formula & system & method & remark & result \\
\hline
amorphous silicon oxycarbide with 9% C and no H (modelled as Si42C10O64) & reaction Si-C + HF → Si-F + H-C of one molecule with one Si-C bond, at one 1.98 Å bond picked for a low product, with the attacked Si bonded to 3 O and 1 C, and the leaving C to 4 Si at angles of 108°, 108° and 120° to the bond & r2SCAN on r2SCAN+rVV10 geometries & the same calculation in r2SCAN+rVV10 missed its lab check on reaction energies; the glass is a bond-switching model & reaction energy relative to the gas-phase molecule and the pristine glass (negative = exothermic) -2.48 eV \\
hydroxylated monoclinic ZrO$_{2}$(001) with 7.5×10¹⁴ cm⁻² bridging OH groups & reaction O-H* + Zr(NMe2)4 → O-Zr(NMe2)3* + HNMe2 (first ligand exchange), 1.07 nm² cell & rev-vdW-DF2//r2SCAN+rVV10 & not checked against measurements; other bonds change too & energy of the separated products relative to the separated reactants -2.47 eV; reaction energy excluding product desorption (separated reactants to adsorbed products) -2.56 eV \\